Simulation summary

Q: What does r²SCAN give for an oxygen interstitial defect neighboring an oxygen interstitial defect in β-silicon nitride (defect charge 0, N site with CN = 3, host d(N–Si) = 1.73–1.74 Å)?
A: The Q_Si (Bader, single atom at r = 1.5 Å from the defect centre) is 3.10 e, the Q_N (Bader, single atom at r = 1.5 Å from the defect centre) is -0.68 e, the Q_Si (Bader, single atom at r = 1.8 Å from the defect centre) is 3.13 e, the Q_Si (Bader, single atom at r = 2.2 Å from the defect centre) is 3.10 e, the partial charge q from Bader analysis of one N atom 2.7 Å away from the defect center, the lower in signed value of 2 types there is -2.23 e and the net Bader charge of one nitrogen atom located 2.7 Å from the center of the defect, for the higher-valued of 2 kinds of site there is -1.10 e.